Within OFR2, orthorhombic Ru$_2$IrCo$_3$Ni$_2$ (Pmmm) (+1.5% biaxial strain in the (001) plane) is found to have a magnetic moment of 0.8 μB/atom. Within r2SCAN-L, orthorhombic ordered Ta$_{0.5}$Nb$_{0.5}$RuCo$_2$ (Pmm2) (remark: doubtful: it includes the strain energy of another functional's geometry) is found to have an E$_f$ of -0.1 eV atom⁻¹.